Q: What does HSE give for the C–Hf complex ($\mathrm{C_{N}}$–$\mathrm{Hf_{Al}}$) in wurtzite AlN (charge +1, spin 1/2, about C3v symmetry, nucleus: Al with 4 N at 1.89 to 1.90 Å, 2.87 Å from the atom with the most spin)?
A: The quadrupole coupling eQVzz/h of ²⁷Al is 1.77 MHz, the field-gradient asymmetry η is 0.00, the net spin on the atom (in its Voronoi cell) is -0.001 electrons, the net s spin on the atom (in its PAW sphere) is 0.001 electrons and the net p spin on the atom (in its PAW sphere) is -0.002 electrons.